{"compound": "AlSb (aluminium antimonide)", "system": "tungsten substitutional on aluminum", "method": "DD-RSH-CAM", "zero phonon line (electron capture at charge +1) [eV]": 1.03}